Calculated properties

According to MACE-MPA-0 (machine-learned potential), CoGe3Pd2Ti3 [Amm2] (uniaxial ε_[100] = +1%, ε⊥ = 0) has an energy relative to the unstrained cell of 1.026 meV/atom and a uniaxial stress, positive in tension of 2.165 GPa.

According to SevenNet-0 (machine-learned potential), AlAs5Ga5P [P3m1] (+1.5% strain applied along the [1-100] axis) has an energy relative to the unstrained cell of 1.232 meV/atom and a uniaxial stress, positive in tension of 1.136 GPa.

According to MACE-MPA-0 (machine-learned potential), ordered Mg0.25Cd0.5Zn0.25O [Pm] ((100) in-plane biaxial strain of -1.6%) has an energy relative to the unstrained cell of 3.178 meV/atom and a mean in-plane stress, positive in tension of -2.266 GPa.

According to SevenNet-0 (machine-learned potential), orthorhombic Ge2Mo ((001) in-plane biaxial strain of +3%) has an energy relative to the unstrained cell of 21.46 meV/atom and a mean in-plane stress, positive in tension of 6.543 GPa.

At the PET-OMAD-S (machine-learned potential) level, Ni2Pd3PtSi3 [Amm2] (+2% strain applied along the [001] axis) shows an energy relative to the unstrained cell of 1.995 meV/atom and a uniaxial stress, positive in tension of 2.508 GPa.

According to SevenNet-0+D3(BJ) (machine-learned potential), ordered Sb2Se0.5Te2.5 [P1] ((010) in-plane biaxial strain of +0.5%) has an energy relative to the unstrained cell of 0.193 meV/atom and a mean in-plane stress, positive in tension of 0.199 GPa.

According to MACE-MPA-0+D3(BJ) (machine-learned potential), W4S3Se5 [P3m1] (+2.25% uniaxial strain along [0001]) has an energy relative to the unstrained cell of 2.177 meV/atom and a uniaxial stress, positive in tension of 1.470 GPa.

According to SevenNet-l3i5 (machine-learned potential), ferroelectric orthorhombic HfO2 (+2.4% biaxial strain in (001), no Poisson relaxation) has an energy relative to the unstrained cell of 17.04 meV/atom and a mean in-plane stress, positive in tension of 8.216 GPa.

At the GGA-PBE level, ordered Pb3P0.5As1.5 [R-3m] (+1.5% biaxial strain in (0001), no Poisson relaxation) shows an energy relative to the unstrained cell of 3.680 meV/atom and a mean in-plane stress, positive in tension of 1.157 GPa.

According to PET-OMAD-S (machine-learned potential), CoNiGeSi [P21] (+1.2% uniaxial strain along [010]) has an energy relative to the unstrained cell of 0.818 meV/atom and a uniaxial stress, positive in tension of 1.893 GPa.

According to PET-OMAD-S (machine-learned potential), a 2D sheet of ordered MoSe0.5Te1.5 (uniaxially strained by +1% along a shortest lattice vector) has an energy relative to the unstrained cell of 1.076 meV/atom and a uniaxial stress, positive in tension of 0.966 N/m.

At the GGA-PBEsol level, As5Ga6Sb [P3m1] (+4.5% biaxial strain in (11-20), no Poisson relaxation) shows an energy relative to the unstrained cell of 43.39 meV/atom and a mean in-plane stress, positive in tension of 5.890 GPa.